Computed values

TiIr2NbO8 (Cmmm), at 12 GPa by r2SCAN => density of states N(E) averaged over approximately E_F ± 0.4 eV 0.261 states/eV per atom
WVSe3Te (P3m1, No. 156) by rev-vdW-DF2 => density of states N(E) averaged over approximately E_F ± 0.4 eV 0.350 states/eV per atom, near-E_F spin polarization -22.10 %, maximum atom-resolved spin moment 0.864 Bohr magnetons
PrCrSe3 (Pm-3m) by PBEsol => density of states N(E) averaged over approximately E_F ± 0.4 eV 1.644 states/eV per atom, maximum atom-resolved spin moment 2.669 Bohr magnetons
Hf3NbO8 (P-4m2, No. 115), +2% biaxial strain in the (001) plane by PBEsol (remark: doubtful: the average over energy may be far from the value at the Fermi level itself, and can even change the other way) => density of states N(E) averaged over approximately E_F ± 0.4 eV 0.253 states/eV per atom
Mo3VS8 (Pmm2, No. 25), +1% biaxial strain in the (010) plane, other dimensions held by LDA => density of states N(E) averaged over approximately E_F ± 0.4 eV 0.238 states/eV per atom
CrMoN2 (P-3m1, No. 164), P-3m1 order with 62% unlike pairs by PBE (remark: doubtful: the cells may differ in a second way, such as a distortion that only some of them made, so their differences needn't come from the stated change) => density of states N(E) averaged over approximately E_F ± 0.4 eV 0.634 states/eV per atom, E − E(Cc ordering) 1.832 meV atom⁻¹
YBa2Cu3O7 (Pmmm, No. 47), -0.5% biaxial strain in the (001) plane by r2SCAN+D3(BJ) => density of states N(E) averaged over approximately E_F ± 0.4 eV 0.239 states/eV per atom
Ba3TaTi2O9 (Cmmm, No. 65), -0.5% uniaxial strain along [001] by PBEsol (remark: doubtful) => density of states N(E) averaged over approximately E_F ± 0.4 eV 0.189 states/eV per atom
ordered W0.5Mo0.5Se0.25Te1.75 (Pm, No. 6), +2% biaxial strain in the (001) plane by PBE+D3(BJ) => density of states N(E) averaged over approximately E_F ± 0.4 eV 0.345 states/eV per atom, energy difference ΔE with respect to the unstrained lattice 9.034 meV atom⁻¹, mean biaxial stress (tension positive) 3.009 GPa
NbWTa2S3Te3Se2 (P3m1, No. 156) by r2SCAN => density of states N(E) averaged over approximately E_F ± 0.4 eV 0.588 states/eV per atom
Nb6Zn7 (R-3m, No. 166) by LDA => density of states N(E) averaged over approximately E_F ± 0.4 eV 0.640 states/eV per atom
HfZr2NbO8 (Pmm2, No. 25) by PBE (remark: doubtful) => density of states N(E) averaged over approximately E_F ± 0.4 eV 0.256 states/eV per atom
Au2O3I (R-3m, No. 166), at 8 GPa by PBEsol => density of states N(E) averaged over approximately E_F ± 0.4 eV 0.679 states/eV per atom
Si8C7Ge (P3m1), at 1 GPa by r2SCAN => density of states N(E) averaged over approximately E_F ± 0.4 eV 0.095 states/eV per atom
B1 InN, started as rocksalt by PBE => density of states N(E) averaged over approximately E_F ± 0.4 eV 0.037 states/eV per atom, energy relative to zinc blende 208.5 meV atom⁻¹
Ruddlesden–Popper Sr3V2O7 (I4/mmm, No. 139) by r2SCAN => density of states N(E) averaged over approximately E_F ± 0.4 eV 0.312 states/eV per atom
CuO2 (Fd-3m, No. 227) by r2SCAN => density of states N(E) averaged over approximately E_F ± 0.4 eV 0.636 states/eV per atom, near-E_F spin polarization 72.30 %, maximum atom-resolved spin moment 0.346 Bohr magnetons
HgO2 (Pa-3) by PBE => density of states N(E) averaged over approximately E_F ± 0.4 eV 0.284 states/eV per atom
ordered TaMoGe1.5Si2.5 (Amm2, No. 38), on the lattice of V2Mo2Ge3Si5 by PBEsol => density of states N(E) averaged over approximately E_F ± 0.4 eV 0.266 states/eV per atom
YInN2 (P4/mmm) by PBE (remark: doubtful) => density of states N(E) averaged over approximately E_F ± 0.4 eV 0.050 states/eV per atom
Ta4WTiC6 (P3m1, No. 156) by PBEsol => density of states N(E) averaged over approximately E_F ± 0.4 eV 0.317 states/eV per atom
PbSi5Ge6 (Cm, No. 8) by WC => density of states N(E) averaged over approximately E_F ± 0.4 eV 0.069 states/eV per atom
Sn4PtSe10 (P-3m1, No. 164), +3% uniaxial strain along [11-20] by r2SCAN+rVV10 => density of states N(E) averaged over approximately E_F ± 0.4 eV 0.095 states/eV per atom, energy difference ΔE with respect to the unstrained lattice 6.870 meV atom⁻¹, applied uniaxial stress (σ > 0 for tension) 2.816 GPa
ordered NbW0.5Mo0.5S4 (Cm, No. 8), -3.6% biaxial strain in the (100) plane, other dimensions held by PBE+D3(BJ) (remark: doubtful) => density of states N(E) averaged over approximately E_F ± 0.4 eV 0.441 states/eV per atom
ordered Zr1.5Ti1.5CN2 (Cm, No. 8), +3% uniaxial strain along [010] by r2SCAN+rVV10 => density of states N(E) averaged over approximately E_F ± 0.4 eV 0.339 states/eV per atom
NbMo2TaS8 (P-6m2), at 1 GPa by r2SCAN+D3(BJ) (remark: doubtful) => density of states N(E) averaged over approximately E_F ± 0.4 eV 0.329 states/eV per atom
Mo3ReS4Se4 (P3m1, No. 156), at 4 GPa by LDA => density of states N(E) averaged over approximately E_F ± 0.4 eV 0.234 states/eV per atom, maximum atom-resolved spin moment 0.001 Bohr magnetons
RuCoNiAl6 (P-3m1, No. 164), +2% biaxial strain in the (0001) plane by r2SCAN => density of states N(E) averaged over approximately E_F ± 0.4 eV 0.506 states/eV per atom
ordered Ta0.5Nb0.5WAs4 (Cm, No. 8), -3% biaxial strain in the (100) plane by r2SCAN => density of states N(E) averaged over approximately E_F ± 0.4 eV 0.289 states/eV per atom, energy difference ΔE with respect to the unstrained lattice 30.81 meV atom⁻¹, mean biaxial stress (tension positive) -9.899 GPa
Ag6TeSe5 (P3m1), -4.5% biaxial strain in the (0001) plane by PBE => density of states N(E) averaged over approximately E_F ± 0.4 eV 0.348 states/eV per atom, energy difference ΔE with respect to the unstrained lattice 24.75 meV atom⁻¹, mean biaxial stress (tension positive) -3.271 GPa
V2H (I4_1/amd, No. 141), -1% biaxial strain in the (001) plane by PBE => density of states N(E) averaged over approximately E_F ± 0.4 eV 0.694 states/eV per atom
B8NAs4Sb3 (P3m1, No. 156) by PBE => density of states N(E) averaged over approximately E_F ± 0.4 eV 0.079 states/eV per atom